Computed values

Formula & Space group & Case & Functional & Remark & Result \\
\hline
ordered Mg$_{0.4}$Cd$_{0.2}$Zn$_{0.4}$S & I-4m2, No. 119 & - & SevenNet-0 (machine-learned potential) & - & E$_{form}$ -1.0 eV atom⁻¹ \\
K$_{2}$MnBr$_{4}$ & I4/mmm, No. 139 & - & PBEsol+DMFT & not the ground state & calculated E$_{g}$ 3.9 eV \\
Nb$_{3}$ZnIn$_{2}$ & P4/mmm, No. 123 & - & HSE06 & doubtful & DOS within ~0.2 eV of E$_{F}$ 0.325 states/eV per atom \\
Sc$_{5}$PdSi$_{4}$ & P4/mmm, No. 123 & - & PBEsol & - & V/N 17 A^3/atom \\
PbB$_{2}$SnO$_{6}$ & R-3, No. 148 & - & HSEsol & - & calculated smallest valence-to-conduction band gap at the same k-point 5.391 eV; hole effective mass (harmonic mean over directions) 1.776 mₑ \\
C$_{7}$H$_{8}$S & P2$_{1}$, No. 4 & +2.4% (010) biaxial strain & M08-HX & - & calculated E$_{g}$ 6.7 eV \\
zinc aluminum selenide & R-3m, No. 166 & - & MS1 & - & hole effective mass (harmonic mean over directions) 0.690 mₑ \\
Pb3CdSSe3 & Imm2 & - & HSE06 & doubtful & effective mass of electrons 0.19 mₑ \\